Calculated properties

Sr2Ni2Si (R-3m) | r²SCAN+rVV10 | first-neighbor distance r(Ni–Si): 2.35 Å | first-neighbor distance r(Sr–Ni): 2.91 Å
As$_{2}$Cs$_{3}$NaRb$_{2}$ (No. 156) | r²SCAN+rVV10 | first-neighbor distance r(Na–As): 2.99 Å | first-neighbor distance r(Cs–As): 3.48 Å | first-neighbor distance r(Rb–As): 3.49 Å | first-neighbor distance r(Cs–Na): 3.75 Å
AgBr$_{6}$NaNp (No. 163) | r²SCAN+U | first-neighbor distance r(Np–Br): 2.78 Å | first-neighbor distance r(Ag–Br): 2.89 Å | first-neighbor distance r(Na–Br): 2.94 Å
In$_{5}$Ir (No. 51) | r²SCAN | first-neighbor distance r(Ir–In): 2.66 Å
BiSc2WO8 (Cmmm) | r²SCAN | first-neighbor distance r(W–O): 1.92 Å | first-neighbor distance r(Sc–O): 2.08 Å | first-neighbor distance r(Bi–O): 2.13 Å
Na3LiTcO5 (P-1) | r²SCAN | first-neighbor distance r(Tc–O): 1.84 Å | first-neighbor distance r(Li–O): 1.99 Å | first-neighbor distance r(Na–O): 2.23 Å
sodium copper trifluoride (No. 14) | r²SCAN | first-neighbor distance r(Cu–F): 1.86 Å | first-neighbor distance r(Na–F): 2.26 Å
AuGaSc (No. 189) | r²SCAN | first-neighbor distance r(Au–Ga): 2.66 Å | first-neighbor distance r(Sc–Au): 2.86 Å
AuI$_{4}$Li (No. 14) | r²SCAN+rVV10 | first-neighbor distance r(Au–I): 2.65 Å | first-neighbor distance r(Li–I): 2.95 Å
AgAsO$_{6}$Se (No. 149) | r²SCAN | first-neighbor distance r(Se–O): 1.81 Å | first-neighbor distance r(As–O): 1.84 Å | first-neighbor distance r(Ag–O): 2.46 Å
AuIn$_{3}$La$_{4}$ (No. 123) | r²SCAN | first-neighbor distance r(La–Au): 3.26 Å | first-neighbor distance r(La–In): 3.44 Å
Am$_{2}$SSe$_{2}$ (No. 63) | r²SCAN+rVV10 | first-neighbor distance r(Am–S): 2.69 Å | first-neighbor distance r(Am–Se): 2.88 Å